Computed values

Ba2AuScO4 (P4/mmm) by derived from a search for surface states (r2SCAN) (remark: may differ on a face or cut of like energy) => fraction of the bulk semilocal band gap retained at the surface 75 %
Sr3Ga2O6 (P21/c) by derived from a search for surface states (r2SCAN) (remark: may differ on a face or cut of like energy) => fraction of the bulk semilocal band gap retained at the surface 95 %
CaHfN2 (R-3m) by derived from a search for surface states (r2SCAN) => fraction of the bulk semilocal band gap retained at the surface 93 %
LaCuSe2 (P21/c) by derived from a search for surface states (r2SCAN) => fraction of the bulk semilocal band gap retained at the surface 98 %
HgZn2Se2S (Cmc21) by derived from a search for surface states (r2SCAN+rVV10) (remark: may differ on a face or cut of like energy) => fraction of the bulk semilocal band gap retained at the surface 100 %
chalcopyrite CuGaTe2 by derived from a search for surface states (r2SCAN+rVV10) (remark: may differ on a face or cut of like energy) => fraction of the bulk semilocal band gap retained at the surface 100 %
MgZnSi2P4 (I-4) by derived from a search for surface states (r2SCAN+rVV10) (remark: may differ on a face or cut of like energy) => fraction of the bulk semilocal band gap retained at the surface 77 %
ZrGeO4 (I41/a) by derived from a search for surface states (r2SCAN) => fraction of the bulk semilocal band gap retained at the surface 98 %